tetragonal NaGaTe₂ in I4/mcm was studied in r2SCAN+rVV10 (remark: without LO-TO splitting), where its highest zone-center phonon equals 233 cm-1.

Within r2SCAN+rVV10, Mg5Te4S in P3m1 (remark: without LO-TO splitting) is found to have a highest zone-center phonon of 388 cm-1.

Within r2SCAN+U, trigonal FePtSbO₆ in P3̄1c (remark: without LO-TO splitting) is found to have a highest zone-center phonon of 695 cm-1.

orthorhombic SnGeS₂ in Pmc2₁ was studied in r2SCAN+rVV10 (remark: without LO-TO splitting), where its highest zone-center phonon equals 320 cm-1.

orthorhombic Ag₂NiFeF₇ in Imma was studied in r2SCAN+U (remark: without LO-TO splitting), where its highest zone-center phonon equals 575 cm-1.

monoclinic Sr₅Ga₆O₁₄ in P2₁/c was studied in r2SCAN meta-GGA (remark: without LO-TO splitting), where its highest zone-center phonon equals 765 cm-1.

Within r2SCAN meta-GGA, rhombohedral potassium stannate trihydrate in R3̄ (remark: without LO-TO splitting) is found to have a highest zone-center phonon of 3521 cm-1.

Within r2SCAN+rVV10, monoclinic WO(SO₄)₂ in P2₁/c (remark: without LO-TO splitting) is found to have a highest zone-center phonon of 1411 cm-1.

Na4Ga3Ge3O12I in P-43n was studied in r2SCAN meta-GGA (remark: without LO-TO splitting), where its highest zone-center phonon equals 891 cm-1.

Within r2SCAN meta-GGA, monoclinic lanthanum dititanate in C2/m (remark: without LO-TO splitting) is found to have a highest zone-center phonon of 846 cm-1.

titanite-type CaAlSiO₄F was studied in r2SCAN meta-GGA (remark: without LO-TO splitting), where its highest zone-center phonon equals 979 cm-1.

Within r2SCAN+rVV10, vacancy-ordered double perovskite rubidium hexachlorozirconate (remark: without LO-TO splitting) is found to have a highest zone-center phonon of 335 cm-1.

Within r2SCAN meta-GGA, orthorhombic Ca₂PtO₄ in Cmmm (remark: without LO-TO splitting) is found to have a highest zone-center phonon of 544 cm-1.

tetragonal Li₂Cu₂O(SO₄)₂ in P4₂ was studied in r2SCAN meta-GGA (remark: without LO-TO splitting), where its highest zone-center phonon equals 1228 cm-1.

Within r2SCAN+rVV10, tetragonal AgGaSnTe₄ in I4̄ (remark: without LO-TO splitting) is found to have a highest zone-center phonon of 205 cm-1.

tetragonal ZnMn(SeO₄)₂ in I4̄m2 was studied in r2SCAN+U (remark: without LO-TO splitting), where its highest zone-center phonon equals 882 cm-1.

hexagonal ErAgPb in P6̄2m was studied in r2SCAN meta-GGA (remark: without LO-TO splitting), where its highest zone-center phonon equals 138 cm-1.

CuInCr4Se8 in F-43m was studied in r2SCAN+U (remark: without LO-TO splitting), where its highest zone-center phonon equals 292 cm-1.

CaLaMnCrO6 in Pc was studied in r2SCAN+U (remark: without LO-TO splitting), where its highest zone-center phonon equals 758 cm-1.

Within r2SCAN+U, Ba2VSi2O8 in P4bm (remark: without LO-TO splitting) is found to have a highest zone-center phonon of 1032 cm-1.

Within r2SCAN meta-GGA, monoclinic lithium superoxide in P2₁/c (remark: has imaginary modes; without LO-TO splitting) is found to have a highest zone-center phonon of 1246 cm-1.

Within r2SCAN+rVV10, orthorhombic Sb₄Se₃S₃ in Pmc2₁ (remark: without LO-TO splitting) is found to have a highest zone-center phonon of 312 cm-1.

A-type promethium(III) oxide was studied in r2SCAN meta-GGA (remark: without LO-TO splitting), where its highest zone-center phonon equals 474 cm-1.

As measured, K2PdBr4 (P4/mmm) has a highest zone-centre phonon of 260 cm⁻¹ (vibrational spectroscopy). tetragonal potassium tetrabromopalladate(II) in P4/mmm was studied in r2SCAN+rVV10 (remark: without LO-TO splitting), where its highest zone-center phonon equals 250 cm-1.